Simulation summary

Crystal	Space group	System	Method	Remark	Result
orthorhombic ThScGe4 (thorium scandium germanide)	#38	-	r²SCAN	-	net magnetization 0.00 Bohr magnetons per atom
tetragonal Ti4Fe4Si7 (titanium iron silicide)	#139	-	r²SCAN	-	G 121 GPa; E 293 GPa
tetragonal MgGeAs2	#122	-	py-sc-fermi, on r2SCAN's energies with HSE06's band edges	or more	Fermi level position below the conduction band minimum at 300 K 0.76 eV
triclinic Rb16Li8Al8H47F	#1	-	r2SCANh	-	net magnetization 0.00 Bohr magnetons per atom
orthorhombic MoGaSi (molybdenum gallium silicide)	#63	(111) surface	r²SCAN	-	specific surface energy 1.17 J m-2
orthorhombic Si2ON2	#36	Cu_{i} center	the study of a defect (r2SCAN, against HSE06's band edges)	-	defect formation enthalpy at mid-gap E_F under the growth conditions most favourable to the defect 2.68 eV; midgap interstitial formation energy E_form relative to the elemental phase 2.68 eV
Ba3Zn5In2O11	F-43m	-	r²SCAN	-	net magnetization 0.00 Bohr magnetons per atom
monoclinic TaNb3Se2 (tantalum niobium selenide)	#12	-	HSE06 with spin-orbit coupling	-	calculated VBM–CBM gap 0.00 eV
monoclinic NaAuO2 (sodium gold oxide)	#14	-	r²SCAN	-	ΔE_f -0.88 eV atom⁻¹
trigonal K3Na(SeO4)2	-	-	HSE	-	calculated min. direct gap 6.02 eV; calculated band-gap energy (incl. SOC) 6.02 eV
cubic Mn	#229	-	r²SCAN	-	average formation energy E_f for a vacancy set 1.34 eV
rhombohedral intermetallic Y2Ni2Cu15	#166	-	r²SCAN	-	net magnetization 0.00 Bohr magnetons per atom
triclinic K2SrTh2Mo6O24	#2	Ta_{Mo} center	r2SCAN, against HSE06's band edges	-	defect donor level below the conduction band edge 2.45 eV; acceptor level above the VBM 1.57 eV; distance of the deepest charge transition level from the closer band edge 1.57 eV
Cu6InGe	Pmm2	-	r²SCAN	-	density 9.01 g cm⁻³; energy above the convex hull of competing phases 30 meV per atom; cohesive energy 3.69 eV atom⁻¹; density of states at the Fermi energy 0.29 per eV per atom
tetragonal Mn5Si2 (manganese silicide)	#92	(001) surface	r²SCAN	-	specific surface energy 1.75 J m-2
tetragonal intermetallic Lu2Ag2Sn	#127	(201) surface	the study of adsorption in HSE06 (starting from r2SCAN's structures)	-	DFT-HSE06 adsorption energy of atomic hydrogen -0.74 eV; DFT-HSE06 adsorption energy of atomic nitrogen -1.32 eV; difference in adsorption energies (H minus N) at the HSE06 level 0.578 eV